Calculated properties

an adsorbed Cu2 cluster on fully passivated Si(100)-(2×1) with one Si–NH2 and one Si–H bond per dimer and every NH2 on the same side of the dimer row (most stable 3D or vertical isomer) was studied in r2SCAN+rVV10 (remark: may include a change of the surface itself; the heaped form may be barely stable, or a saddle), where its shortest Cu-Cu internuclear distance in the cluster equals 2.25 Å, its shortest adsorbate–H(surface) distance equals 2.23 Å, its cluster charge by Bader (QTAIM) partitioning equals -0.16 e, its net spin magnetization of the cluster by Hirshfeld partitioning equals 0.0 μB and its metal–support adhesion energy of the whole cluster, with the free cluster held in its adsorbed shape (positive if bound) equals 1.80 eV.

Within transition-state theory on ωB97M-V//r2SCAN+rVV10, isopropoxodimethylaluminium adsorbed on amorphous HfO2 with 6.7 OH per nm² (1.19 nm² cell) (remark: not checked against measurements; includes a rearrangement of the surface; one patch of a glass that a learned potential made) is found to have an Arrhenius activation energy of molecular desorption at 250 °C of 2.79 eV, a base-10 logarithm of the rate constant for desorption of the intact molecule in s⁻¹ at 150 °C of -12.3, a base-10 logarithm of the rate constant for desorption of the intact molecule in s⁻¹ at 250 °C of -6.0, a base-10 logarithm of the rate constant for desorption of the intact molecule in s⁻¹ at 350 °C of -1.7 and a base-10 logarithm of the rate constant for desorption of the intact molecule in s⁻¹ at 450 °C of 1.4.

Within ωB97M-V//ωB97X-D3(BJ), the gas-phase dissociative electron attachment e⁻ + ZnCl(OMe) → ZnCl⁻ + OCH3 (remark: not checked against measurements) is found to have a thermochemical threshold Eth(0 K) of 1.27 eV.

Within ωB97M-V//ωB97X-D3(BJ), the reaction CH2FCH2⁺(g, rearranged) → C2H4(g) + F⁺(g) (parent molecule: 2-fluoroethyl radical) (remark: not checked against measurements) is found to have a dissociation energy (T = 0 K) of 11.85 eV.

IrSi growth on Si-terminated IrSi(011) (unit cell with b < a < c) by thermal ALD with Ir(CH2CHCH2)(CO)3 dosed first and SiH3Cl second (doses: 10 Pa for 2 s then 100 Pa for 10 s, with 5 s purges) was studied in a mean-field microkinetic model on rev-vdW-DF2 (worse than guessing on published processes) (remark: this model missed its lab check; growth from the precursor alone may be false; the model has no sink for the precursor's carbon, so any that stays limits growth; some by-products' volatility is assumed; by-products leave only because the model's crowding weakens their binding; unlimited, CVD-like growth from an endless supply of gas, off the film's composition, with solid C favoured), where its net per-cycle Ir growth at 300 °C equals 8.8 atoms/nm², its net per-cycle Si growth at 300 °C equals 15 atoms/nm², its net per-cycle Ir growth at 400 °C equals 600 atoms/nm² and its net per-cycle Si growth at 400 °C equals 1000 atoms/nm².

V_O defect in amorphous Ga-Zn oxide, Ga/Zn = 1/2 (156-atom cell, configuration 2, Fermi energy at the conduction band edge, ½O2 reference) was studied in DD-PBE0 (remark: a learned potential made the glass; not checked against measurements; corrected for the glass's own relaxation), where its sum of the lowest formation energy and the long-range migration barrier, charge +2 equals 5.53 eV.

The initial uptake of tetraisopropoxohafnium with no inhibitor on bare Cu(111) as against amorphous SiO2 with 4.1 × 10¹⁴ OH/cm² (precursor pressure of 10 Pa) was studied in transition-state theory on optB88-vdW//r2SCAN+rVV10 (no better than guessing on published processes) (remark: r2SCAN+rVV10 missed its lab check on sticking probabilities; first steps on ideal surfaces, not a film's selectivity; one patch of a glass that a learned potential made; the limits are for a further step that takes 1 s or no time; the slab has a lower form; this approach missed its lab check on selectivity; uptake on Cu(111) may be too high), where its lower limit of the common logarithm of the Cu(111)-to-SiO2 uptake-rate ratio at 250 °C equals -1.0, its lower limit of the common logarithm of the Cu(111)-to-SiO2 uptake-rate ratio at 350 °C equals -2.1, its upper limit of the common logarithm of the uptake rate on Cu(111) divided by that on SiO2, 250 °C equals 0.0 and its upper limit of the common logarithm of the uptake rate on Cu(111) divided by that on SiO2, 350 °C equals -0.1.

RhGa3 [P42/mnm, tetragonal] (after r2SCAN structural relaxation) was studied in HSE06, where its (ρ₀λ)_a, constant mean free path equals 72.6 ×10⁻¹⁶ Ω m², its ρλ along the c axis at constant λ equals 42.7 ×10⁻¹⁶ Ω m² and its ρλ product (constant mean free path, from the direction-averaged conductivity) equals 58.9 ×10⁻¹⁶ Ω m².

Within LAK + Boltzmann transport with a constant relaxation time, vulcanite cupric telluride (r2SCAN-relaxed structure, a < b < c) (remark: the same calculation in r2SCAN missed its lab check on Hall coefficients for a constant mean free path; without dispersion, so weakly bound layers or chains may lie too far apart; the lattice has imaginary phonons at 295 K in one or more functionals; so anisotropic that a polycrystal's value can lie far from the mean; numerically unsure, as it hardly conducts in one direction) is found to have a normal Hall coefficient at 295 K (low field along a, negative for n-type conduction) of -2.85 ×10⁻¹⁰ m³/C, a weak-field ordinary Hall coefficient at 295 K with the magnetic field along the b axis of -3.66 ×10⁻¹⁰ m³/C, a low-field ordinary Hall coefficient RH at 295 K for B ∥ c of 1.21 ×10⁻¹⁰ m³/C and a low-field ordinary Hall constant at 295 K, averaged over field directions (positive if hole-like) of -1.76 ×10⁻¹⁰ m³/C.

The (310) face of CuAl [C2/m, monoclinic] (outer planes as cut: Al/Cu/Al/Cu at depths of 0.0/0.3/0.7/0.9 Å, axes: 12.1 × 4.1 × 6.9 Å) was studied in rev-vdW-DF2 (remark: not checked against measurements), where its electron work function equals 4.67 eV.

Within rev-vdW-DF2//r2SCAN+rVV10, the etch step *Al + *NH2 + HI(g) → *Al-I + NH3(g) (HI turning NH2 into NH3) on AlN(0001), with NH2 on three in four of the top Al atoms and NH3 on the rest (1.00 nm² cell) (remark: not checked against measurements; a better way to the gas may need less; other bonds change too; the polar slab has an unscreened field) is found to have an E_des of the gaseous product of 1.74 eV.

Within r2SCAN+rVV10, a single Cu adatom on bare TaC(100) is found to have a minimum adatom–C distance in the ground-state adsorption geometry of 1.92 Å, an adatom height at the lowest-energy site, relative to the outermost atom of the clean surface of 1.78 Å, a Bader charge at the most stable site of -0.10 e and an absolute value of the Hirshfeld-projected spin moment on the adatom, most stable site of 0.00 μB.

Within PBE0-D3(BJ)/SMD//B3LYP-D4 with no outer waters, the aqueous conversion of [Zn(NH3)(H2O)5]²⁺ (octahedral, singlet) to [Zn(NH3)(H2O)3]²⁺ (tetrahedral, singlet) (any H2O consumed or released counted as liquid water) (remark: not checked against measurements) is found to have a standard Gibbs energy change at 25 °C of 13.9 kJ mol⁻¹.

Within RPBE + transition-state theory with a kT/h prefactor, Si_2O≡Si dangling bond near the Si(001)/SiO2 interface (1.2 Å into the Si from interface 1, total charge 0, reaction: Si-H + HF → Si-F + H2) (remark: one path at one site in one model; the reactants have a lower arrangement; not checked against measurements) is found to have a log10(kf/s⁻¹) with zero-point energy correction at 125 °C of 3.6 and a log10(kf/s⁻¹) with zero-point energy correction at 400 °C of 7.7.

The point defect Ge_{Ni} in dinickel silicide (Ni2Si) [Pnma, orthorhombic] (Ni (4c), 1NN: Si, 2.29 Å) was studied in RPBE + defect scattering theory (remark: not checked against measurements), where its Δρ0,avg/c in the dilute limit equals 19.7 μΩ cm per at.%.

the reaction CoCl* → Co* + Cl* on Co(0001) was studied in harmonic transition-state theory on optB88-vdW//rev-vdW-DF2 (remark: the same calculation in rev-vdW-DF2 missed its lab check on barriers; the saddle has no imaginary mode on a rigid slab), where its decadic logarithm of the forward rate coefficient in s⁻¹ at 200 °C equals 10.1, its decadic logarithm of the forward rate coefficient in s⁻¹ at 300 °C equals 10.4, its decadic logarithm of the forward rate coefficient in s⁻¹ at 400 °C equals 10.6 and its log10 of the reverse rate constant in s⁻¹ at 300 °C, per site at unit coverages equals 10.2.

Within harmonic transition-state theory on rev-vdW-DF2, the reaction Rh(CH2CHCH2)3* + O* → Rh(CH2CHCH2)2* + CH2CHCH2O* on Rh(111) precovered with 5.1 O per nm² (1.57 nm² cell) (remark: this method missed its lab check on clean surfaces' barriers; the barrier may be too high, as the path starts above the reactants' lowest state; the barrier may be too low, as DFT didn't follow the whole path; DFT didn't follow the whole path; may be too fast, as any rise to the separated fragments isn't counted) is found to have a log10 k_fwd (s⁻¹ per site, unit coverages) at 200 °C of -9.2, a log10 k_fwd (s⁻¹ per site, unit coverages) at 300 °C of -5.4 and a log10 k_fwd (s⁻¹ per site, unit coverages) at 400 °C of -2.7.

Within rev-vdW-DF2, the reaction N2H4* + Cl* → NH2NH* + HCl* on the Cu(111) surface (remark: not checked against measurements) is found to have a ΔE_rxn (species adsorbed separately) of 1.19 eV.

Within RPBE//rev-vdW-DF2, the dissociation step *Ru(C2H5)(CO) → *Ru(CO) + *C2H5 on the (10-11) facet of Ru (remark: this method puts whole depositions too far uphill) is found to have a ΔE_rxn (species adsorbed separately) of 0.04 eV.

the gas-phase dissociation SiF4(NHMe2)⁻ (in loosely held pieces) → SiF3(NHMe2)⁻ (as loosely held pieces) + F was studied in ωB97M-V//ωB97X-D3(BJ) (remark: not checked against measurements; the ion is at best metastable; a dipole-bound anion wouldn't show in this basis), where its dissociation energy (T = 0 K) equals 4.06 eV.

Within ωB97X-D3(BJ), gaseous Ru(dmpd)2 (name: bis(2,4-dimethylpentadienyl)ruthenium) is found to have a zero-point energy correction of 8.874 eV.

Within HSE06 on r2SCAN geometries, an O atom (bonded to 1 In, 1 Ga and 2 Zn at 1.84 to 2.19 Å) in amorphous multicomponent oxide with In, Ga and Zn cations in a mole ratio of 1:3:2 (defect-free, melt-quenched sample 2) (remark: such values missed their lab check; a learned potential made the glass) is found to have a C_Q(¹⁷O) of -2.86 MHz.

Si-O bond breaking by HF(aq) plus H3O⁺(aq) in SiO2 modeled as a Si(OH)3-OSiH3 cluster (3 additional explicit water molecules, 1 M preassociated etchant, associative pathway) was studied in ωB97M-V/SMD//B3LYP-D4 (remark: this method missed its lab check; the change with temperature is unreliable), where its overall free-energy barrier ΔG‡ (80 °C, largest climb from the reactants or any earlier minimum) equals 74.2 kJ mol⁻¹ and its log₁₀(k_TST/s⁻¹) per bond (80 °C, [preassociated etchant] = 1 M) equals 1.9.

the gas-phase reaction Ti(OEt)4 → Ti(OH)(OEt)3 + C2H4 was studied in transition-state theory on ωB97M-V//PBE0-D3(BJ) (remark: not checked against measurements), where its common logarithm of the unimolecular rate coefficient in the high-pressure limit (s⁻¹), 200 °C equals -16.1, its common logarithm of the unimolecular rate coefficient in the high-pressure limit (s⁻¹), 300 °C equals -10.9 and its common logarithm of the unimolecular rate coefficient in the high-pressure limit (s⁻¹), 400 °C equals -7.2.

The reaction O-H* + CoCp2 → O-Co(C5H5)* + CpH (first ligand exchange) on α-phase Al2O3(0001) surface after hydroxylation, with an areal density of bridging OH of 15.3 nm⁻² (in-plane supercell area 1.37 nm²) was studied in transition-state theory on rev-vdW-DF2//r2SCAN+rVV10 (remark: r2SCAN+rVV10 missed its lab check on barriers; a higher saddle may lie on the way; a lower path may exist; a spin crossing wasn't calculated; its electronic state is in doubt; the path was followed in a higher electronic state), where its log10(k/s⁻¹) from the adsorbed state at 100 °C equals -21.4, its log10(k/s⁻¹) from the adsorbed state at 200 °C equals -14.2, its log10(k/s⁻¹) from the adsorbed state at 300 °C equals -9.5 and its log10(k/s⁻¹) from the adsorbed state at 400 °C equals -6.2.

Within harmonic transition-state theory on optB88-vdW//rev-vdW-DF2, the reaction AlH(CH3)2Br* + TiBr3* → Al(CH3)2Br* + TiHBr3* on the Al-terminated Al3Ti(110) surface (remark: the same calculation in rev-vdW-DF2 missed its lab check on barriers; the program warned about an electronic state; the path may rise further; only an estimate, as no saddle converged; further bonds break past the saddle) is found to have a log10 k_fwd (s⁻¹ per site, unit coverages) at 200 °C of 6.9, a log10 k_fwd (s⁻¹ per site, unit coverages) at 300 °C of 7.9 and a log10 k_fwd (s⁻¹ per site, unit coverages) at 400 °C of 8.7.

Within PBE0-D3(BJ)//ωB97X-D3(BJ), gaseous CoCl2(OH) (name: dichloro(hydroxo)cobalt) (remark: not checked against measurements) is found to have an ionization energy without geometry relaxation of 10.80 eV, an adiabatic IE with rearrangement upon ionization of 10.60 eV, an EA_v of 3.35 eV and an adiabatic electron affinity EA_ad of 3.67 eV.

the gas-phase dissociative electron attachment e⁻ + GeCl2(NCMe) → GeCl2⁻ + MeCN (NCMe: acetonitrile) was studied in r2SCAN-D4//ωB97X-D3(BJ) (remark: not checked against measurements), where its thermochemical threshold Eth(0 K) equals -1.03 eV.

the third transition state in the aqueous cleavage of the Si-Si bond of SiH(SiH3)2-SiH3 (a cluster model of silicon) by water (helped by ethylenediamine) (3 further explicit waters, etchant at 1 mol/L, associative path; at this point: H transfer) was studied in ωB97M-V/SMD//B3LYP-D4, where its partial charge on the central Si from IAO population analysis equals 0.72 e and its IAO charge on the leaving Si equals -0.02 e.

An O atom (bonded to 1 In and 3 Zn; 3.43 Å from the defect) at an O vacancy (charge 0; the missing O was bonded to 2 In and 2 Zn; nearest metals In at 1.5 Å, Zn at 2.3 Å, In at 2.3 Å, Zn at 3.3 Å and Ga at 3.4 Å) in amorphous InGaZnO4 of low density (5.24 g/cm³) was studied in LAK on r2SCAN geometries (remark: such values missed their lab check; a learned potential made the glass), where its C_Q(¹⁷O) equals 3.36 MHz.

A surface Ru atom (bonded to H, 6 Al and 4 Ru; 0.1 Å above the adsorbate-free surface's top heavy atom) beside reacted EtSH (split into C2H5S (on Ru) and H (on Ru)) on bare RuAl(110) (coverage 1.00 per nm²) was studied in PBEsol ΔSCF on r2SCAN+rVV10 geometries (remark: its lab check passed, but had no case like this; other products may be lower), where its Ru 3d5/2 BE shift from the substrate signal equals -0.06 eV.

An O atom (bonded to 3 Ga; 3.47 Å from the defect) at an O vacancy holding one H (charge -1; as H on metal; the missing O was bonded to 3 Ga; nearest metals Ga at 1.6 Å, Ga at 1.6 Å, Ga at 2.1 Å, Ga at 3.3 Å and Ga at 3.4 Å) in amorphous Ga2O3 was studied in r2SCAN (remark: such values missed their lab check; a learned potential made the glass; metals trap two of the electrons, and in HSE06 such forms are almost never as stable as charge +1), where its C_Q(¹⁷O) equals 5.41 MHz and its quadrupole asymmetry parameter η equals 0.41.